When gaseous (SiH2O)3 (name: cyclotrisiloxane) is calculated with ωB97M-V//ωB97X-D3(BJ), the H 1s character of the orbital vacated on vertical ionization is 56 %, the O 2p character of the orbital vacated on vertical ionization is 35 %, the Si 3p character of the orbital vacated on vertical ionization is 6 % and the root-mean-square (RMS) radius of the orbital from which the electron is removed in vertical ionization is 2.6 Å.
We ran rev-vdW-DF2 on I in place of one Ir atom 1.8 Å below the Ir(100) surface (I relaxes off the site) (remark: this method missed its lab check on pure metals; the real surface reconstructs, unlike this one; metastable, as the impurity lies over 1 eV lower away from the site) and found that its I_Ir defect formation energy with chemical potentials fixed by gas-phase HI minus ½ H<sub>2</sub> for I and the elemental solid for Ir is 3.63 eV and its segregation energy relative to the equivalent site 3.8 Å below the surface (negative if this site is favored) is -0.72 eV.